First-principles data

Task: estimate the r2SCAN+rVV10 result for the reaction MoCl5 → MoCl4* + Cl* at a full inhibitor layer of ethanol (bound by EtOH → C2H5O* + ½ H2; 5.9 per nm²) on clean Mo(110) surface (1.54 nm² cell) (remark: not checked against measurements; other bonds change too; the inhibitors move aside, over an unknown barrier).
Answer: ΔE_rxn (separated reactants → adsorbed products) -4.04 eV

Task: estimate the r2SCAN+rVV10//rev-vdW-DF2 result for the reaction CH2N* → HCN* + H* on Cu(111) (remark: not checked against measurements).
Answer: ΔEr (each adsorbed species calculated separately) 0.59 eV

Task: estimate the r2SCAN+rVV10 result for the reaction Ru(dmbd)(CO)2* + H2 → Ru(dmbd)(CO)(H2)* + CO on OH-terminated amorphous TiO2 (4.1 groups/nm²) bearing Ru(dmbd)(CO)2* formed from Ru(dmbd)(CO)3 by CO elimination (1.46 nm² cell) (remark: not checked against measurements; one patch of a glass that a learned potential made).
Answer: ΔE_rxn (separated reactants → adsorbed products) 1.31 eV, reaction energy from the separated reactants to the separated products 1.46 eV and byproduct desorption energy, E_des 0.15 eV

Q: What does RPBE//rev-vdW-DF2 give for the reaction H2* → 2 H* on Al/Sc-terminated Al3Sc(111) precovered with 10.3 H per nm² (1.16 nm² cell) (remark: not checked against measurements)?
A: The ΔEr (each adsorbed species calculated separately) is 0.07 eV.